Simulation summary

Crystal & Space group & Case & Theory & Remark & Result \\
\hline
rhombohedral TaW$_{2}$N$_{3}$ & #155 & - & HSE06 & - & DOS near E$_{F}$ (about ±0.2 eV) 0.392 states/eV per atom; Hill shear modulus 208.6 GPa; Young's modulus (Voigt–Reuss–Hill average) 533.6 GPa; C$_{11}$ 688.0 GPa; C$_{12}$ 209.4 GPa; C$_{13}$ 266.0 GPa \\
orthorhombic RuPt$_{2}$NiAl$_{4}$ & #65 & +2% biaxial strain in the (010) plane & MS2 & - & DOS near E$_{F}$ (about ±0.2 eV) 0.456 states/eV per atom \\
C2H4S2 & Pna21 & +2.25% shear strain between [010] and [100] & rVV10 & doubtful: the cell may not be fully relaxed & strain energy per atom 0.071 meV atom⁻¹ \\
tetragonal In$_{2}$Rh & #140 & - & OFR2 & doubtful: it includes the strain energy of another functional's geometry & ΔE$_{f}$ -0.4 eV/atom \\
cubic MnHg$_{3}$Se$_{4}$ & #215 & -0.5% biaxial strain in the (111) plane & PBEsol & - & lattice parameter a 6.033 Å; ρ$_{calc}$ 7.355 g/cm3; mean NN distance 2.551 Å; minimum distance from Mn to its nearest neighbors 2.487 Å; longest Mn–X distance (X = first-shell neighbor) 2.490 Å; out-of-plane strain normal to (111) 0.497 % \\
hexagonal K$_{6}$AsBi & #187 & +1% biaxial strain in the (10-10) plane & SevenNet-l3i5 (machine-learned potential) & - & strain energy per atom 0.468 meV atom⁻¹; average in-plane normal stress (+ tensile, − compressive) 0.177 GPa \\
tetragonal Sn$_{2}$Zr$_{2}$O & #123 & - & r2SCAN & - & DOS near E$_{F}$ (about ±0.2 eV) 0.672 states/eV per atom \\
spinel CdIn2O4 & Fd-3m & at 8 GPa & GLLB-SC & - & computed energy band gap 3.0 eV \\
SrZrTeO6 & P312 & at 6 GPa & r2SCAN & - & computed energy band gap 3.5 eV \\
monoclinic Ru$_{3}$Ag$_{2}$Co$_{2}$ & #12 & - & N12 & - & total magnetic moment per atom 0.4 μB/atom \\
monoclinic Ca$_{2}$UAs$_{2}$O$_{10}$ & #12 & - & ωB97X & - & computed direct gap E$_{g}$,dir 9.655 eV \\
tetragonal CrRhPtPd & #99 & - & r2SCAN & - & lattice parameter a 2.714 Å; lattice parameter c 7.735 Å; ρ$_{calc}$ 13.30 g/cm3; mean NN distance 2.653 Å \\